Computed values

## YNiRh4 (Cmmm, orthorhombic)
rSCAN results
remark: doubtful: the cell and its end members may not have kept one structure
excess enthalpy over a mechanical mixture of P6/mmm YNi5 and P6/mmm YRh5: -6.807 meV atom⁻¹

## YNi2Rh3 (Cmmm, orthorhombic)
DFT-LDA results
remark: doubtful: it includes the strain energy of another functional's geometry
excess enthalpy over a mechanical mixture of P6/mmm YNi5 and P6/mmm YRh5: 2.884 meV atom⁻¹